DFT results

Crystal  Symmetry  Case  Theory  Remark  Workfunction [eV]
Al3Sc2Ge2  -  thin (100)-oriented layer, roughly 10 angstroms thick, using the ordered phase's crystallographic axes, outermost aluminum atoms replaced by gallium  DFT (LDA)  -  4.23
cubic Mo3Nb(110)  Fm-3m  d_slab = 6.7 Å  DFT (r2SCAN)  -  4.70
tetragonal ZnAuMg2Ba(100)  I4mm  d_slab = 4.5 Å  DFT (r2SCAN)  -  2.60
hexagonal Cu2MgBa(11-20)  P6_3/mmc  d_slab = 9.0 Å  SOGGA  -  2.86
tetragonal Al3ZnY4(110)  P4/mmm  d_slab = 5.0 Å  r2SCAN+SOC  -  3.07
monoclinic NbAs2(110)  C2/m  d_slab = 9.3 Å  rev-vdW-DF2  -  5.15
tetragonal Ga2PtRhCa(100)  P4/nmm  d_slab = 8.5 Å  r2SCAN+rVV10  -  4.15
rhombohedral AuK2Cs3As2(11-20)  R-3m  d_slab = 6.0 Å  DFT (r2SCAN)  -  1.48
trigonal AlCu2Ni3(0001)  P-3m1  d_slab = 12.3 Å  DFT-PBEsol  -  4.99
tetragonal Ti6C2N(100)  P4_2/mnm  d_slab = 5.0 Å  hybrid DFT (HSE06)  -  2.94
HfCoNiGa  F-43m  (110) surface, 6.3 Å film  hybrid DFT (HSE06)  -  4.18
orthorhombic Al5Ru6Ti(010)  Cmmm  d_slab = 12.7 Å  HISS  -  4.77
Ti5In4Al  P4/mmm  (101) surface, 8.7 Å film  DFT-PBEsol  -  3.76
hexagonal AuYbSb(10-10)  P6_3mc  d_slab = 12.1 Å  r2SCAN+D4+SOC  doubtful  4.26
rhombohedral Nb3N2(10-11)  R-3c  d_slab = 8.7 Å  DFT-PBEsol  -  3.35
trigonal Al2AgAu2La(11-20)  P-3m1  d_slab = 11.0 Å  DFT (LDA)  -  4.24
Ti2IrGe2  C2/m  (100) surface, 8.7 Å film  hybrid DFT (HSE06)  -  4.37
orthorhombic Ag3SF2(010)  Immm  d_slab = 9.8 Å  DFT-PBEsol  -  5.28
hexagonal IrMg3Ca2(10-10)  P6_3/mmc  d_slab = 10.2 Å  vdW-DF-cx  -  2.04
RuRhPt2Al4  P4mm  (110) surface, 10.9 Å film  DFT (r2SCAN)  -  4.85
monoclinic SnMnSe4  C2/m  freestanding sheet, 2 monolayers  v2-sregTM  doubtful  5.83
Co3B  Pnma  (100) surface, 10.2 Å film  DFT-PBEsol  -  4.82
PdPt4Fe  -  thin (101)-oriented layer, around 11 Å in thickness  hybrid DFT (HSE06)  doubtful  4.98
monoclinic Sn2NiCu2Au(100)  C2/m  d_slab = 13.0 Å  vdW-DF2  -  4.72